Simulation summary

compound; symmetry; system; functional; remark; result
amorphous In-Ga-Zn oxide (In:Ga:Zn = 1:1:2); -; O atom (neighbours Zn at 1.95 Å (which has 4 O), Ga at 1.98 Å (5 O), Zn at 2.08 Å (4 O), In at 2.48 Å (6 O)), defect-free, quenched sample 6; r2SCAN ΔSCF; "not checked against measurements; a learned potential made the glass"; O 1s binding energy relative to the average for oxygen in the defect-free film -0.34 eV
TaN; P-6m2, hexagonal; randomly distributed substitutional Al on Ta sites, 5.9 defects per 100 lattice sites, i.e. 12% of the Ta sublattice, static lattice, directionally averaged; r2SCAN + Kubo-Greenwood on PBEsol geometries; "not checked against measurements; unreliable and perhaps mostly an artifact, as the method gives even the perfect crystal a sizable resistivity; the host has few or slow carriers, so it may be off severalfold"; "residual electrical resistivity 440 μΩ·cm; residual resistivity per unit defect concentration 75 μΩ cm per % of sites"
gas-phase dissociative electron attachment e⁻ + VMe3 → VMe2 + CH3⁻; -; -; r2SCAN-D4//ωB97X-D3(BJ); not checked against measurements; thermochemical onset at 0 K 2.37 eV
Sn at the Σ13(510)[001] symmetric tilt GB in bcc Mo; -; on Mo sites, solute coverage 1.32 atoms/nm²; r²SCAN; -; "shortest Sn–Mo interatomic distance 2.99 Å; QTAIM (Bader) atomic charge of the Sn solute -0.19 e; segregation-induced normal expansion of the grain boundary, relative to the undecorated boundary 0.08 Å"
Ge(100)-(2×1) with the dangling bond of each dimer atom saturated by H; -; "band of the antisymmetric C-H stretch of CH3 bonded to N (the higher in wavenumber of 2 such; 3 modes per cell) at the reacting site after the step Ge-H* + Hf(NMe2)4 → Ge-Hf(NMe2)3* + HNMe2, 1.3 nm² surface cell"; GGA-PBEsol; the product may have lower forms; mean length of the bonds involved in the stretch 1.104 Å
the gas-phase reaction Ta(NMe2)3 → Ta(NMe2)2 + NMe2; -; -; r2SCAN-D4//PBE0-D3(BJ); not checked against measurements; BDE at 298 K 340.5 kJ mol⁻¹
neutral complex [Zr(C2H4NO2)(OH)3(H2O)] in water; -; "distorted octahedral, singlet, ligand bound by 1 O on N and 1 carbonyl O, protonated at amide N; ligand, in any protonation state: acetohydroxamate"; B3LYP-D4/C-PCM with no outer waters; -; "bond length from Zr to the ligand's O on N 2.156 Å; bond length from Zr to the ligand's carbonyl O 2.256 Å; shortest bond distance r(Zr–OH) 2.008 Å; Zr–OH bond length (max) 2.015 Å; Zr–O(H2O) bond length 2.399 Å"
an adlayer of CH3C on Si-terminated C54-TiSi2(111); -; 1.36 nm² cell; rev-vdW-DF2; "not checked against measurements; the surface itself rearranges; at best metastable in rev-vdW-DF2"; mean formation energy per adsorbate at 10.3 per nm², against CH4(g) and H2(g) 2.34 eV
Zr–La pair (neutral atoms, isolated); -; lowest-lying state found, central collision (b = 0), energy in the centre-of-mass frame; scalar-relativistic LDA; not checked against measurements; "closest-approach distance at 1000 eV 0.705 Å; closest-approach distance at 3000 eV 0.506 Å"
a-Al2O3 (7.2 OH/nm²); -; "reaction [C4H9O3P]H* + HfCl4 → [C4H9O3P]HfCl3* + HCl at a full inhibitor layer of butylphosphonic acid (bound by BuPO3H2 + OH* → PC4H10O3* + H2O; 5.4 per nm²), less one molecule per cell,, lateral cell area 1.11 nm², under 10 Pa of gas"; transition-state theory on HSE06-D3(BJ)//r2SCAN+rVV10; "not checked against measurements; one patch of a glass that a learned potential made; the reference layer relaxed to a lower form; the slab has a lower form; with estimated vibrations"; "Arrhenius activation energy of the surface reaction starting from the adsorbed state at 250 °C 0.71 eV; common logarithm of the forward reaction rate coefficient (per second, from the adsorbed state) at 250 °C 6.2; log10 of the reaction probability at 250 °C -3.1"
diamond cubic Si; -; Ar interstitial, charge q = 0, n_def = 1×10²⁰ cm⁻³; PBEsol (partly with r2SCAN force constants) + T-matrix and Boltzmann transport; the same calculation in r2SCAN missed its lab check; "phononic thermal conductivity k_ph at 200 K 113 W/(m K); phononic thermal conductivity k_ph at 400 K 56.5 W/(m K); phononic thermal conductivity k_ph at 600 K 38.7 W/(m K)"
clean (100) surface of TiN; -; "reaction RuCp2 → C10H9Ru* + H* (by C-H scission, on the surface's metal atoms; RuCp2 = bis(cyclopentadienyl)ruthenium) at a full inhibitor layer of acetylacetone (enol) (bound by Hacac → C5H7O2* + ½ H2; 3.4 per nm²), lateral cell area 1.78 nm², under 10 Pa of gas"; transition-state theory on optB88-vdW//r2SCAN+rVV10; "not checked against measurements; from a constrained structure, not a true saddle; with estimated vibrations"; common logarithm of the forward reaction rate coefficient (per second, from the adsorbed state) at 250 °C -41.8
pseudomorphic Al on clean cubic TaN(100); -; -; r2SCAN+rVV10; "this method missed its lab check on wetting; includes a change of the substrate itself; a form with a torn or sheared substrate is lower; a soft, vacancy-free slab, unlike the real crystal; the slab's layers can slide, which moves energies by 0.2 eV"; energy per atom to add ML 3, referenced to strain-free bulk metal 0.04 eV
aqueous dissociation ([Mn(NH3)3(H2O)3]^2+ = [Mn(NH3)3(OH)(H2O)]^+ + H2O + H^+); -; -; r2SCAN-D4/SMD//B3LYP-D4 with no outer waters and a literature proton hydration energy; "the same calculation in ωB97M-V/SMD missed its lab check; the method's mean absolute error on like measurements is 4.0 log units"; acid dissociation exponent at 25 °C 11.3
a-Si3N4 surface bearing 4.3 NH2 groups and 4.3 NH groups per nm²; -; "reaction [C5H7O2]* + Hf(MeCp)2Me(OMe) → Me* + [C5H7O2]Hf(MeCp)2(OMe) (Hf(MeCp)2Me(OMe) = methoxo(methyl)bis(methylcyclopentadienyl)hafnium) at a full inhibitor layer of acetylacetone (enol) (bound by Hacac + NH2* → C5H7O2* + NH3; 3.4 per nm²), lateral cell area 1.16 nm², under 10 Pa of gas"; transition-state theory on HSE06-D3(BJ)//r2SCAN+rVV10; "not checked against measurements; from a constrained structure, not a true saddle; its edge-sharing tetrahedra may be unusually reactive; one patch of a glass that a learned potential made; the slab has a lower form; with estimated vibrations"; "Arrhenius activation energy of the surface reaction starting from the adsorbed state at 250 °C 6.11 eV; common logarithm of the forward reaction rate coefficient (per second, from the adsorbed state) at 250 °C -49.0; log10 of the reaction probability at 250 °C -60.8"
aqueous etch step in which water breaks the Si-H bond of SiGe (modeled as the cluster Si(GeH3)2(OH)-H); -; pure water, 3 explicit water molecules added, via the associative pathway; ωB97M-V/SMD//B3LYP-D4; this method missed its lab check; "gas-phase electronic contribution to ΔG‡ at 25 °C 83.1 kJ mol⁻¹; implicit-solvent correction to the activation free energy at 25 °C -17.0 kJ mol⁻¹; zero-point component ΔE_ZPE of the Gibbs activation energy at 25 °C -8.4 kJ mol⁻¹; thermal correction to ΔH‡ at 25 °C (ZPE not included) -1.1 kJ mol⁻¹; −TΔS‡ at 25 °C 46.4 kJ mol⁻¹"
Al substituting for Cu at the (211) twin boundary in θ-CuAl2; -; 1.36 solute atoms per nm²; PBEsol + Landauer transport; "the same calculation in r2SCAN missed its lab check on pure metals' clean boundaries; may include another fault beside the boundary; may not be converged"; "added area-specific resistance vs. the undoped boundary 0.027 fΩ m²; areal resistance 0.893 fΩ m²; mean electron reflectance 46.8 %; ballistic Landauer conductance per unit area 0.5244 ×10¹⁵ S/m²"
product complex of the vapor-phase ligand redistribution Al(CH3)2Cl + AlH3 → AlH(CH3)2 + AlH2Cl; -; singlet state; ωB97M-V//ωB97X-D3(BJ); not checked against measurements; enthalpy relative to the separated reactants at 298 K -121.8 kJ mol⁻¹
Si–Rh pair (neutral atoms, isolated); -; lowest-energy spin-unrestricted solution found; scalar-relativistic r2SCAN; -; "expectation value of the total spin-squared operator S² at r = 0.5 Å 3.75; expectation value of the total spin-squared operator S² at r = 0.6 Å 0.75; expectation value of the total spin-squared operator S² at r = 0.7 Å 3.76; expectation value of the total spin-squared operator S² at r = 0.8 Å 3.76; expectation value of the total spin-squared operator S² at r = 0.9 Å 3.76; expectation value of the total spin-squared operator S² at r = 1 Å 0.77"
TaC; Fm-3m; randomly placed N atoms on C sites, 12.0 per 100 lattice sites, or 24% of the C sites, atoms at rest, averaged over directions; PBEsol + Kubo-Greenwood; not checked against measurements; "residual electrical resistivity 19.6 μΩ·cm; residual resistivity per unit defect concentration 1.6 μΩ cm per % of sites"
decomposition of adsorbed CCC to adsorbed C2 and adsorbed atomic carbon on the Ru(0001) surface; -; -; harmonic transition-state theory on RPBE//rev-vdW-DF2; only an estimate, as no saddle converged; "log10 of the forward rate constant in s⁻¹ at 200 °C -1.3; log10 of the forward rate constant in s⁻¹ at 300 °C 1.2; log10 of the forward rate constant in s⁻¹ at 400 °C 3.0; common logarithm of the rate constant of the back reaction in s⁻¹ per site, at 300 °C and unit coverages -0.9"
InGaZnO4; P2/m, monoclinic; Mn atom occupying a Ga lattice site, Ga and Zn ordered in rows, charge +1, spin 3/2, about Cs symmetry, nucleus: In with 6 O at 2.13 to 2.26 Å, 3.62 Å from the atom with the most spin, mean of 2 alike; PBEsol on HSE06 geometries; the isotropic part lacks core polarization; "A_iso(¹¹⁵In) 15.2 MHz; ¹¹⁵In anisotropic HF coupling A_aniso (A∥ = A_iso + 2A_aniso) 1.21 MHz"
3-layer InSe with AbbA BccB CaaC stacking; -; sites labeled bottom to top, uppercase for anions, external vertical electric field D/ε0, upward taken as positive, frozen geometry; rev-vdW-DF2; not checked against measurements; calculated band gap E_g under a 2 V/nm external electric field 0.676 eV
amorphous In-Zn oxide (In:Zn = 2:1); -; In atom (bonded to 6 O at 2.13 to 2.27 Å), defect-free, quenched sample 2; HSE06 on r2SCAN geometries; "such values missed their lab check, which had only other elements; a learned potential made the glass"; ¹¹⁵In NQCC (C_Q) 162 MHz
CsCl-type MgPd; -; DFT-r2SCAN optimised crystal structure; HSE06 + Boltzmann transport with a constant mean free path; "the same calculation in r2SCAN missed its lab check; the lattice has imaginary phonons at 295 K in one or more functionals"; ordinary Hall coefficient for ω_cτ ≪ 1 at 295 K (R_H < 0 for electrons) -0.604 ×10⁻¹⁰ m³/C
dangling bond of a carbon antisite (top-layer silicon site, bonded to three carbon atoms) near the polar-face 4H-SiC–SiO2 interface of model 4; -; 0.9 Å into the 4H-SiC from interface 1, the Si face, (0001), of 4H-SiC against SiO2, total charge 0, reaction: C-H + H2O → C-OH + H2; r2SCAN+rVV10 + transition-state theory with a kT/h prefactor; "one path at one site in one model; not checked against measurements"; "log10 of the zero-point-energy-corrected forward reaction frequency in Hz (s⁻¹) at 125 °C -43.5; log10 of the zero-point-energy-corrected forward reaction frequency in Hz (s⁻¹) at 400 °C -20.2"
gas-phase reaction Y(NiPr2)3 → YH(NiPr2)2 + iPrN=CMe2; -; -; ωB97M-V//PBE0-D3(BJ); "not checked against measurements; the saddle lies below the separated products"; "enthalpy of activation, ΔH‡, at T = 298 K for one step 92.0 kJ mol⁻¹; one-step activation free energy at 298 K and 1 bar 95 kJ mol⁻¹; one-step activation free energy at 500 K and 1 bar 95 kJ mol⁻¹; one-step activation free energy at 700 K and 1 bar 95 kJ mol⁻¹"
antipolar orthorhombic (Pbca) Hf0.5Zr0.5O2 with Ti on 25% of the cation sites; -; stress-free, one quasi-random Hf12Zr12Ti8O64 cell; r2SCAN+rVV10; -; cell volume normalised by the number of cation sites 31.88 Å³
transition state for the gas-phase silylation reaction BCl3 + SiH2Cl2 → BCl2SiHCl2 + HCl; -; singlet reaction channel; ωB97X-D3(BJ); -; "d(B–Cl) of the breaking bond 2.12 Å; B-Cl Mayer bond order (breaking bond) 0.65; d(H–Si) of the breaking bond 1.96 Å; H-Si Mayer bond order (breaking bond) 0.20; forming B–Si bond length 2.11 Å; Mayer bond order of the developing boron–silicon bond 0.68"
heavily hydrogen-doped SnO2 (P42/mnm) with 1.56% oxygen-site substitution (8.6×10²⁰ cm⁻³); -; periodic neutral impurities, r2SCAN lattice of the undoped host, spin-orbit coupling neglected; LAK on r2SCAN geometries; not checked against measurements; Fermi energy above the conduction band edge for jellium doping of the pure host to the same electron density 1.076 eV
gas-phase dissociative ionization e⁻ + CuH(dmap) → Cu(dmap) + H⁺ + 2 e⁻; -; dmap: 1-dimethylamino-2-propoxo; PBE0-D3(BJ)//ωB97X-D3(BJ); not checked against measurements; thermochemical onset at 0 K 16.01 eV
H diffusion into the Al/Sc-terminated Al3Sc(111) surface; -; the most weakly bound atom of an adsorbed layer of 10.3 H atoms/nm² (9 per cell), with the others left on the surface, from its most stable site up to 2.15 Å deep to that 2.15 to 4.3 Å deep, no tunneling; RPBE + harmonic transition-state theory on rescaled rev-vdW-DF2 geometries and vibrations; not checked against measurements; "log₁₀(k/s⁻¹) at 200 °C 7.5; log₁₀(k/s⁻¹) at 300 °C 8.5; log₁₀(k/s⁻¹) at 400 °C 9.3"